Calculated properties

Re [P63/mmc], (10-11) cleavage, cut across the 1.75 Å interlayer gap by r²SCAN (remark: in r2SCAN the structure is unstable, or nearly so, even before it's strained) -> rigid separation energy (at a rigid opening of 0.15 Å) 0.215 J/m², rigid separation energy (at a rigid opening of 0.3 Å) 0.744 J/m², rigid separation energy (at a rigid opening of 0.45 Å) 1.427 J/m², rigid separation energy (at a rigid opening of 0.54 Å) 1.862 J/m², rigid separation energy (at a rigid opening of 0.6 Å) 2.153 J/m², rigid separation energy (at a rigid opening of 0.8 Å) 3.091 J/m²
saddle point of the gas-phase TaBr5 + (CH3)3CNH2 → Ta((CH3)3CNH)Br4 + HBr protolysis step, reaction path with spin multiplicity 1 by ωB97X-D3(BJ) -> magnitude of the imaginary frequency 369 cm-1, total Hirshfeld charge on the first reactant's atoms -0.04 e
α-AlF3(01-12) with a single AlF3 ad-unit, ligand transfer F* + CCl4 → Cl* + CFCl3, which hands Cl to the added Al atom (originally bonded to 5 F), A = 1.92 nm² per surface cell by RPBE//r2SCAN+rVV10 (remark: not checked against measurements; includes a rearrangement after desorption) -> desorption energy of the gaseous product -1.15 eV
adsorbate-free Al(111), surface Al atom (bonded to 9 Al, and to W of the adsorbate; 0.1 Å above the adsorbate-free surface's top heavy atom; one of 3 alike) beside the adsorbed product of the step W(CO)6 → W(CO)5* + CO*, coverage 0.91 × 10¹⁴ cm⁻² by r2SCAN on r2SCAN+rVV10 geometries (remark: the product may have lower forms) -> Bader charge of Al (ground state) 0.19 e, Bader charge of Al (with the core hole, counting its charge) -1.17 e
monoclinic HfO2 [P21/c], vacancy of O next to a vacancy of O, on the O site with 4 Hf neighbours at a mean 2.20 Å and the O site with 4 Hf neighbours at a mean 2.20 Å, net spin 0 μB at charge -2 and 1 μB at charge -3 by HISS (remark: the spin is unsure; a lower electronic state was found; the host also self-traps holes; such values missed their lab check) -> vertical emission energy if radiative (hole capture at charge -3) 5.77 eV
Co [P63/mmc], (01-12) surface, 16.0 Å slab, relaxed in the 1×1 cell, cut between atomic planes 0.97 Å apart, for the Co atom 0.43 Å below the outermost atom by GGA-PBEsol -> outward displacement from the bulk site -0.06 Å, lateral displacement from the bulk site 0.01 Å, Bader charge 0.02 e, shortest Co-Co distance 2.38 Å, atomic magnetic moment 1.84 μB
gas-phase dissociation Nb(tBu)F4⁺ → NbF4 + tBu⁺ by ωB97M-V//ωB97X-D3(BJ) (remark: not checked against measurements; the ion is at best metastable) -> dissociation energy at 0 K -0.12 eV
wurtzite ZnO [P63mc], Ga on Zn's site next to N on O's site, charge +1, spin 1/2, about Cs symmetry, nucleus: N with 1 Ga at 1.89 Å and 3 Zn at 1.99 to 2.15 Å, part of the defect and with the most spin by DD-PBE0 on HSE06 geometries -> isotropic ¹⁴N hyperfine coupling a 20.0 MHz, axial ¹⁴N hyperfine coupling b (A∥ = a + 2b) 32.4 MHz, quadrupole coupling eQVzz/h of ¹⁴N 5.29 MHz, net spin on the atom (in its Voronoi cell) 0.704 electrons
SiH3N(CH3)2 adsorbed on Si-terminated C54-TiSi2(111) precovered with 3.9 (Cp) per nm², 1.82 nm² cell by optB88-vdW//rev-vdW-DF2 (remark: the layer has a lower arrangement that the search missed; a rough estimate, and no saddle; the path's top lies elsewhere) -> energy to press the molecule through the layer, relative to the gas 1.41 eV
gas-phase reaction MoF6 + Si(NH2)4 → Mo(NHSi(NH2)3)F5 + HF, second reactant: a molecular model of an amino group; surface modeled: silicon nitride by PBE0-D3(BJ)//ωB97X-D3(BJ) (remark: not checked against measurements; the new group bends back onto the metal, which a surface may not allow) -> reaction enthalpy at 298 K -1.2 kJ/mol
solid Fe(C10H16NO)(C5H5) (C10H16NO has SMILES CC([c-]1ccc(CO)c1)N(C)C), molecular crystal structure, sp. gr. P212121, primitive cell containing 4 f.u. by rev-vdW-DF2 (remark: this method missed its lab check on differences between like compounds; this functional's sublimation energies depend on the pseudopotentials) -> static sublimation energy (no vibrations) 142.4 kJ/mol, sublimation enthalpy at 298 K (estimated as the static energy minus 2RT) 137.4 kJ/mol, energy to separate the crystal into unrelaxed molecules 149.0 kJ/mol, energy change of a free molecule on relaxing from its shape in the crystal -6.6 kJ/mol
amorphous indium gallium zinc oxide with an atomic ratio of In:Ga:Zn = 4:2:3, O atom (bonded to 2 In and 2 Zn; 3.22 Å from the defect) at interstitial H (charge +1; as a hydroxyl; nearest metals In at 2.6 Å, In at 2.7 Å, In at 2.8 Å, In at 2.9 Å and Ga at 3.1 Å) by LAK on r2SCAN geometries (remark: such values missed their lab check; a learned potential made the glass) -> quadrupole coupling C_Q of ¹⁷O 1.49 MHz